Computed values

[r²SCAN on r²SCAN+rVV10 geometries] Ir(111)-(2×2)-O (θ = 1/4, fcc sites), surface Ir atom (bonded to 9 Ir, and to Cl of the adsorbate; 1.2 Å below the adsorbate-free surface's top heavy atom) beside intact adsorbed SiCl4, surface coverage 0.98 nm⁻² (remark: at best metastable, as a reacted form is lower): ground-state q_Bader(Ir) = 0.00 e, Bader charge on Ir in the core-hole state, including the charge of the hole = -0.15 e
[transition-state theory on optB88-vdW//r²SCAN+rVV10] OH-terminated amorphous SiO2 (4.1 OH nm⁻²), RuO4 adsorbed on a full inhibitor layer of trimethoxy(phenyl)silane (bound by SiPh(OMe)3 + H* → SiC8H11O2* + CH4O; 2.1 per nm²), 1.45 nm² supercell, gas pressure 10 Pa (remark: not checked against measurements; one patch of a glass that a learned potential made; the slab has a lower form; with estimated vibrations): log10 of the equilibrium site occupancy (fraction of sites) by the intact molecule at 250 °C, neglecting reactions = -6.5
[r2SCAN] a-InGaZnO4 cooled at a rate of 270 × 10¹² K/s, O atom (bonded to 2 Ga and 1 Zn; 3.35 Å from the defect) at an O vacancy holding one H (charge +1; as H on metal; the missing O was bonded to 1 In and 3 Zn; nearest metals Zn at 1.9 Å, Zn at 1.9 Å, Zn at 2.3 Å, In at 2.4 Å and Ga at 3.6 Å) (remark: not checked against measurements; a learned potential made the glass; without the cell's charged background, about 0.2 eV higher per unit of positive charge; with the core hole its sign may differ): initial-state ΔBE(O 1s) vs. the O mean in the defect-free film = -0.17 eV, O 1s BE shift (initial state only, same atom, defective minus pristine) = 0.20 eV
[r2SCAN] amorphous indium zinc oxide with an atomic In:Zn ratio of 1:3, O atom (bonded to 3 Zn; 2.97 Å from the defect) at an O vacancy holding one H (charge +1; as H on metal; the missing O was bonded to 4 Zn; nearest metals Zn at 1.7 Å, Zn at 2.0 Å, Zn at 2.4 Å, Zn at 2.6 Å and Zn at 3.4 Å) (remark: not checked against measurements; a learned potential made the glass; includes a lasting rearrangement of the glass; without the cell's charged background, about 0.2 eV higher per unit of positive charge; with the core hole its sign may differ): initial-state ΔBE(O 1s) vs. the O mean in the defect-free film = -0.65 eV, O 1s BE shift (initial state only, same atom, defective minus pristine) = -0.15 eV